Calculated properties

* Y6C2SeS3 (space group C2/m): r²SCAN elastic constant (C46) -8.8 GPa
* Ru2InSi (space group P4/mmm): r²SCAN field gradient Vzz (Ru) 2.64 ×10²¹ V/m², field gradient's asymmetry (Ru) 0.00, quadrupole coupling size (Ru) 29.4 MHz, highest NQR line (Ru) 8.81 MHz, field gradient Vzz (In) 0.75 ×10²¹ V/m², field gradient's asymmetry (In) 0.00
* Nb5Ru6Sb (space group Immm), recoil-free γ-ray resonance absorption by ruthenium-99: r²SCAN mean isomer shift against Ru metal -0.13 mm/s
* Na8Sb2S (space group C2/m): r2SCAN+rVV10 field gradient Vzz (Sb) -6.35 ×10²¹ V/m², field gradient's asymmetry (Sb) 0.31, quadrupole coupling size (Sb) 83.4 MHz, highest NQR line (Sb) 24.5 MHz, field gradient Vzz (S) 2.20 ×10²¹ V/m², field gradient's asymmetry (S) 0.38
* HfCuSi2 (space group P4/nmm): r²SCAN mean Bader charge (Hf) 1.52 e, mean Bader charge (Cu) -0.27 e, mean Bader charge (Si) -0.62 e
* La8As3PTe4 (space group R-3m): r2SCAN+rVV10 plasma frequency 3.33 eV, rms Fermi velocity 5.45 ×10⁵ m/s, resistivity times mean free path 25.3 ×10⁻¹⁶ Ω m², lowest plasma frequency 2.82 eV, highest plasma frequency 3.56 eV, resistivity times mean free path along best axis 22.3 ×10⁻¹⁶ Ω m²
* ordered Hf0.5Zr0.25Ti0.25N (space group P2/m): r²SCAN interband ε2 (3 eV) 1.5, interband ε2 (5 eV) 3.9
* Sr6BiAl(BO3)6 (space group R-3): r²SCAN gap slope with pressure 9.6 meV/GPa, calculated gap slope with log volume -0.84 eV, calculated least direct gap slope with log volume -1.69 eV, hydrostatic bulk modulus 87.3 GPa